Simulation summary

According to BEEF-vdW, PbCd2ZnSe4 (space group No. 6) has a hole conductivity effective mass (directional harmonic mean) of 0.777 mₑ.

At the DFT (PBEsol) level, Mg2SiGeSb4 (space group No. 82) shows a hole conductivity effective mass (directional harmonic mean) of 0.123 mₑ, a Hill shear modulus of 18.42 GPa, a Young's modulus (Voigt–Reuss–Hill average) of 48.63 GPa, a highest Γ-point phonon frequency of the simulation cell of 329.4 1/cm, an enthalpy of mixing ΔH_mix from the I-42d end members MgGeSb2 and MgSiSb2 of -0.438 meV/atom and a ν (Hill average) of 0.320.

At the DFT (r2SCAN) level, CdSiCl6 (space group No. 148) shows a hole conductivity effective mass (directional harmonic mean) of 1.840 mₑ.

According to mBJ, potassium azide (KN3) (space group No. 166) (remark: doubtful) has a hole conductivity effective mass (directional harmonic mean) of 3.849 mₑ.

According to DFT (LDA), NaSr2O6I (space group No. 148) has a hole conductivity effective mass (directional harmonic mean) of 2.350 mₑ.

According to DFT (PBEsol), Ba2RuInO6 (space group No. 225) (remark: not the ground state; doubtful: the gap is so narrow that the bands may be inverted) has a hole conductivity effective mass (directional harmonic mean) of 2.025 mₑ.

At the DFT (PBEsol) level, KSnSe2S (space group No. 2) shows a hole conductivity effective mass (directional harmonic mean) of 1.348 mₑ, a Hill shear modulus of 7.59 GPa, a Young's modulus (Voigt–Reuss–Hill average) of 19.99 GPa, a highest Γ-point phonon frequency of the simulation cell of 436.0 1/cm, a ν (Hill average) of 0.317 and a longitudinal acoustic velocity (polycrystalline average) of 2.699 km/s.

At the TASK level, Cs2SrPbCl6 (space group No. 225) shows a hole conductivity effective mass (directional harmonic mean) of 0.975 mₑ.

According to DFT (PBEsol), La2OS2 (space group Ibam) has a hole conductivity effective mass (directional harmonic mean) of 0.657 mₑ, a Hill shear modulus of 31.96 GPa, a Young's modulus (Voigt–Reuss–Hill average) of 85.03 GPa, a ν (Hill average) of 0.330 and a longitudinal acoustic velocity (polycrystalline average) of 4.795 km/s.

According to DFT (r2SCAN), CsNaZnS2 (space group No. 15) has a hole conductivity effective mass (directional harmonic mean) of 0.906 mₑ.

At the r2SCAN+rVV10 level, ZrTiSnS6 (space group No. 156) shows a hole conductivity effective mass (directional harmonic mean) of 0.921 mₑ.

At the DFT (LDA) level, In2C3N6 (space group R32) shows a hole conductivity effective mass (directional harmonic mean) of 1.641 mₑ.